Calculated properties

formula & space group & method & remark & formation energy referenced to the I4mm phases of SrZn2GeSi and SrCd2GeSi [meV/atom] \\
\hline
SrZnCdGeSi & C2, No. 5 & SOGGA & doubtful: the cell and its end members may not have kept one structure & 26.82 \\